We ran r²SCAN+U on trigonal TlCo2Cl6 in P-31m and found that its theoretical density is 4.14 g/cm^3, its E_compound − E_competing phases is 76 meV atom⁻¹ and its N(EF) is 0.23 per eV per atom.
We ran r²SCAN+rVV10 on trigonal SbSeI in P3m1 and found that its theoretical density is 5.53 g/cm^3, its E_compound − E_competing phases is 47 meV atom⁻¹ and its E_coh per atom is 2.64 eV atom⁻¹. In the lab, SbSeI (Pnma) shows a density of 5.88 g/cm³ (298 K, X-ray).
We ran GGA-PBE on orthorhombic ScNbNi2Si2 in Pmc21 (spin-unpolarized) and found that its theoretical density is 6.07 g/cm^3, its E_coh per atom is 5.77 eV atom⁻¹ and its N(EF) is 0.34 per eV per atom.
When Ca2VO4 in Cmce is calculated with r2SCAN meta-GGA, the theoretical density is 3.92 g/cm^3, the E_coh per atom is 5.96 eV atom⁻¹ and the N(EF) is 0.251 per eV per atom.
When tetragonal Cs2Ca2BrCl5 in I422 is calculated with r²SCAN+rVV10, the theoretical density is 3.17 g/cm^3, the E_compound − E_competing phases is 2 meV atom⁻¹ and the E_coh per atom is 4.01 eV atom⁻¹.
When hexagonal H2SiO2 in P6122 is calculated with r2SCAN meta-GGA, the theoretical density is 1.90 g/cm^3, the E_compound − E_competing phases is 22 meV atom⁻¹ and the E_coh per atom is 4.79 eV atom⁻¹.
When tetragonal UOS in P4/nmm is calculated with r2SCAN meta-GGA, the theoretical density is 9.50 g/cm^3 and the E_coh per atom is 6.55 eV atom⁻¹. Experiment gives it a density of 9.644 g/cm³ (tetragonal).
We ran r²SCAN+rVV10 on tetragonal Pr2InSb4 in P-4m2 and found that its theoretical density is 6.97 g/cm^3, its E_compound − E_competing phases is 36 meV atom⁻¹ and its N(EF) is 0.27 per eV per atom.
When 3R-NbS2 is calculated with r2SCAN meta-GGA, the theoretical density is 4.20 g/cm^3, the E_compound − E_competing phases is -22 meV atom⁻¹, the E_coh per atom is 5.33 eV atom⁻¹ and the N(EF) is 0.53 per eV per atom. When it is measured, the density is 4.4 g/cm³ (rhombohedral, 298 K). When NbS2 (phase not stated) is measured, the cohesive energy is 5.68 eV per atom.
When CeNbN3 in P21/m is calculated with r2SCAN meta-GGA, the theoretical density is 5.86 g/cm^3 and the E_coh per atom is 6.40 eV atom⁻¹.
When hexagonal MgZr in P-6m2 is calculated with r2SCAN meta-GGA, the theoretical density is 4.30 g/cm^3, the E_compound − E_competing phases is 88 meV atom⁻¹, the E_coh per atom is 3.61 eV atom⁻¹ and the N(EF) is 0.55 per eV per atom.
When BaAgTiRuO6 in F-43m is calculated with r2SCAN meta-GGA, the theoretical density is 6.73 g/cm^3, the E_compound − E_competing phases is 71 meV atom⁻¹ and the E_coh per atom is 5.35 eV atom⁻¹.
We ran r²SCAN+U+rVV10 on tetragonal Cs2PbCrCl6 in I4/mmm and found that its theoretical density is 4.06 g/cm^3 and its E_compound − E_competing phases is 21 meV atom⁻¹.
We ran GGA-PBE on hexagonal ZrBeSi in P63/mmc and found that its theoretical density is 4.87 g/cm^3, its E_compound − E_competing phases is -98 meV atom⁻¹, its E_coh per atom is 5.58 eV atom⁻¹ and its N(EF) is 0.14 per eV per atom. Experimentally, it has a density of 4.95 g/cm³ (filled NiAs type, X-ray diffraction).
When orthorhombic SbICl2 in Pnma is calculated with r²SCAN+rVV10, the theoretical density is 4.04 g/cm^3, the E_compound − E_competing phases is 28 meV atom⁻¹ and the E_coh per atom is 2.55 eV atom⁻¹.
We ran r²SCAN+U on CoMoF6 in R-3 and found that its theoretical density is 4.19 g/cm^3.
When cubic NiZnGe in F-43m is calculated with r2SCAN meta-GGA, the theoretical density is 7.47 g/cm^3, the E_compound − E_competing phases is 48 meV atom⁻¹, the E_coh per atom is 3.50 eV atom⁻¹ and the N(EF) is 0.42 per eV per atom.
We ran r²SCAN+D4 on La3TeS2Br3 in P21/m and found that its theoretical density is 4.89 g/cm^3 and its E_compound − E_competing phases is 30 meV atom⁻¹.
When defect chalcopyrite CdAl2Te4 is calculated with r2SCAN meta-GGA, the theoretical density is 4.86 g/cm^3, the E_compound − E_competing phases is -22 meV atom⁻¹ and the E_coh per atom is 3.06 eV atom⁻¹. In experiments on it, the density is 5.1 g/cm³ (defect chalcopyrite, structure uncertain).
When hexagonal TiNiAs in P-62m is calculated with r²SCAN+rVV10, the theoretical density is 7.40 g/cm^3, the E_compound − E_competing phases is 23 meV atom⁻¹, the E_coh per atom is 5.12 eV atom⁻¹ and the N(EF) is 0.18 per eV per atom.
We ran GGA-PBE on AlB2-type TaB2 and found that its theoretical density is 12.16 g/cm^3, its E_compound − E_competing phases is -30 meV atom⁻¹, its E_coh per atom is 7.53 eV atom⁻¹ and its N(EF) is 0.33 per eV per atom. Measurements on TaB2 (P6/mmm) find a density of 12.54 g/cm³ (hexagonal, theoretical density) and a cohesive energy of 502.9 kcal/mol (derived from formation enthalpy at 298 K).
When monoclinic Na5Fe3O8 in C2/m is calculated with r²SCAN+U, the theoretical density is 4.01 g/cm^3.
We ran r2SCAN meta-GGA on AgIO3 in R-3 and found that its theoretical density is 5.73 g/cm^3, its E_compound − E_competing phases is 66 meV atom⁻¹ and its E_coh per atom is 2.78 eV atom⁻¹. In the lab, AgIO3 (orthorhombic, Pca21) shows a density of 5.89 g/cm³.
We ran r2SCAN meta-GGA on IrIn4I in P4/nbm and found that its theoretical density is 7.25 g/cm^3, its E_compound − E_competing phases is 214 meV atom⁻¹, its E_coh per atom is 3.14 eV atom⁻¹ and its N(EF) is 0.41 per eV per atom.